Computed values

InSb-I, (110) surface plane, 4.6 Å slab
functional: HSE06
valence band maximum below the vacuum level: 5.16 eV
experiment: ionisation energy 4.77 eV (single crystal, (110) face, 300 K, p-type, 5e14 cm-3, photoelectric emission)

gray As, 2D form, 2-layer slab
functional: HSE06
valence band maximum below the vacuum level: 4.48 eV

ordered AlSe0.5S0.5, neutral v_{Se} center in a sheet, 36-atom simulation cell
functional: r2SCAN
remark: doubtful
valence band maximum below the vacuum level: 5.84 eV

In2 S1 Sb6 Se6 Te5, 2D form
functional: HSEsol
valence band maximum below the vacuum level: 5.67 eV

As1 Br1 Sn2 (Pmn21), 2D form, 2-layer slab
functional: HSE06
valence band maximum below the vacuum level: 5.39 eV

MgZnSe2 (P63mc), (10-10) surface, 7.2 Å film
functional: LDA
valence band maximum below the vacuum level: 6.22 eV

ordered ZnSe0.5Te0.5 (R3m), (11-20) surface plane, 4.2 Å slab
functional: PW91
valence band maximum below the vacuum level: 5.68 eV

Ga2PAs (P3m1), (11-20) surface, 5.9 Å film
functional: HSE06@PBE
valence band maximum below the vacuum level: 5.84 eV

ordered Sn0.25Si0.25Ge0.5 (R3m), (11-20) surface plane, 4.2 Å film with H-terminated surfaces
functional: LDA
valence band maximum below the vacuum level: 5.11 eV

Bi1 S1 Sb3 Te5 (Cm), 2D form, 2-layer slab
functional: PBE+D3(BJ)
remark: doubtful
valence band maximum below the vacuum level: 4.52 eV

trirutile Li2TiF6, (001) surface plane, 4.5 Å slab
functional: PBE
valence band maximum below the vacuum level: 8.42 eV

Al5 Ga2 In1 Se8, 2D form
functional: PBE+D3(BJ)
remark: doubtful
valence band maximum below the vacuum level: 5.81 eV

Ag1 Cl1 (P63mc), (10-10) surface plane, 3.6 Å slab
functional: rSCAN
valence band maximum below the vacuum level: 5.77 eV
experiment: Ag1 Cl1 (Fm-3m): ionisation energy 6 eV (photoemission threshold)

ordered Ca0.5Ba0.5S (R-3m), (11-20) surface plane, 4.2 Å slab
functional: WC
valence band maximum below the vacuum level: 4.49 eV

Ag1 Al1 Se1 Te1 (Cc), (010) surface plane, 8.8 Å slab
functional: PBE
valence band maximum below the vacuum level: 5.38 eV

Lu1 O4 Ta1 (Pc), (010) surface plane, 5.0 Å slab
functional: HSE06
valence band maximum below the vacuum level: 8.55 eV

Te2 W1, 2D form
functional: HSEsol
valence band maximum below the vacuum level: 5.12 eV

Ge3 O9 Sb2 (P63/m), 2D form, 1 monolayer
functional: r2SCAN+D3(BJ)
valence band maximum below the vacuum level: 6.66 eV

SnSiO4 (C2221), (110) surface, 5.1 Å film
functional: PBE0@PBE
valence band maximum below the vacuum level: 9.96 eV

ordered GaP0.25As0.75 (Cm), (010) surface plane, 6.0 Å slab
functional: HSE06@PBE
valence band maximum below the vacuum level: 5.48 eV

hexagonal La2O3, (0001) surface plane, 18.5 Å slab
functional: PBE+D3(BJ)
valence band maximum below the vacuum level: 5.54 eV

KO3Br (R3m), (11-20) surface, 8.9 Å film
functional: WC
valence band maximum below the vacuum level: 6.58 eV

Ni2 Sc2 Sn1 Te1 (R3m), (11-20) surface plane, 8.6 Å slab
functional: LDA
valence band maximum below the vacuum level: 4.01 eV

collapsed tetragonal CaFe2As2, (101) surface plane, 3.7 Å slab
functional: PBE
remark: doubtful
valence band maximum below the vacuum level: 4.71 eV